Calculated properties

## Rb2CuTaS4 [F222, No. 22]
r2SCAN+rVV10 results
volumetric mass density: 4.12 g/cm3
energy relative to competing phases: -10 meV per atom
crystal binding energy relative to isolated atoms: 4.57 eV per atom

## CsRbBr2 [R-3m, No. 166]
r2SCAN+rVV10 results
ν of the most intense IR absorption: 89 1/cm
IR intensity of the strongest mode: 115 km/mol per formula unit
total integrated infrared absorption intensity per unit volume: 1.03 km/mol per Å³
relative contribution of the strongest band to the total infrared intensity: 64 %
maximum zone-center phonon frequency without the nonanalytic correction: 91 1/cm

## CsAgCl2 [C2/c]
r2SCAN+rVV10 results
formation energy from the elements: -1.5 eV per atom

## KLi2LaAs2 [P-3m1]
HSE06 results
computed minimum vertical gap between the valence and conduction bands: 1.87 eV

## Mn3P2 [P4_2/mcm, No. 132]
r2SCAN+rVV10 results
net magnetization: 0.0 μB/atom

## Li2SnO3 [C2/m, No. 12]
HSE06 results
computed minimum vertical gap between the valence and conduction bands: 5.29 eV

## GdRe4GeSi [Cmmm, No. 65]
r²SCAN results
volume per atom: 16 A^3/atom

## tetragonal PdO [P4_2/mmc, No. 131]
r²SCAN results
elastic shear modulus: 36 GPa
Young's modulus E: 102 GPa